## IrCuAl5 in Cm
r²SCAN results
mean distance d_avg of the 11 nearest atoms from the Ir site: 2.646 Å